{"formula": "SnZn₂Sb₂", "sg": "#108", "case": "(100) facet, thickness t = 8.3 Å", "xc": "BLYP", "remark": "doubtful: it includes the strain energy of another functional's geometry", "surface energy [J/m²]": 0.07}
{"formula": "TiV₆Mn₂", "sg": "#12", "case": "(100) facet, thickness t = 13.2 Å", "xc": "MACE-MPA-0 (machine-learned potential)", "surface energy [J/m²]": 2.83}
{"formula": "CuSn4", "sg": "P4/nbm", "case": "(100) surface, 12.6 Å film", "xc": "HSE06", "remark": "doubtful: it includes the strain energy of another functional's geometry", "surface energy [J/m²]": 0.58}
{"formula": "Cu₂Ge₃O₈", "sg": "#12", "case": "(100) facet, thickness t = 9.6 Å", "xc": "PBEsol", "remark": "not the ground state", "surface energy [J/m²]": 0.50}
{"formula": "TaRh₄Al₅", "sg": "#123", "case": "(110) facet, thickness t = 8.3 Å", "xc": "optB88-vdW", "remark": "doubtful: it includes the strain energy of another functional's geometry", "surface energy [J/m²]": 1.94}
{"formula": "MgTiAu₄", "sg": "#123", "case": "(110) facet, thickness t = 9.6 Å", "xc": "MS1", "remark": "doubtful: it includes the strain energy of another functional's geometry", "surface energy [J/m²]": 1.12}
{"formula": "Ca₂Cu₂Sn", "sg": "#15", "case": "(100) facet, thickness t = 14.1 Å", "xc": "PBEsol", "surface energy [J/m²]": 0.93}
{"formula": "Cs₂AuCdO", "sg": "#11", "case": "(010) facet, thickness t = 4.9 Å", "xc": "PBEsol", "surface energy [J/m²]": 0.23}
{"formula": "Rh3Cu", "sg": "R-3m", "case": "(11-20) surface, 8.0 Å film", "xc": "HSE06", "remark": "doubtful: it includes the strain energy of another functional's geometry", "surface energy [J/m²]": 2.31}
{"formula": "SrCo₂PAs", "sg": "#107", "case": "(100) facet, thickness t = 5.7 Å", "xc": "HSE06", "remark": "doubtful: it includes the strain energy of another functional's geometry", "surface energy [J/m²]": 1.13}
{"formula": "Ta₂Ni₃", "sg": "#129", "case": "(100) facet, thickness t = 7.8 Å", "xc": "r2SCAN", "surface energy [J/m²]": 3.15}
{"formula": "Co₅Ga₆", "sg": "#71", "case": "(001) facet, thickness t = 6.0 Å", "xc": "r2SCAN", "surface energy [J/m²]": 1.59}